DFT results

Calculations on calcite-type FeBO3 [R-3c] (at 300 K) with r²SCAN+U yield an a-axis lattice thermal conductivity of 18 W/m·K, a lattice thermal conductivity along the b axis of 18 W/m·K and a κL along c of 16 W/m·K.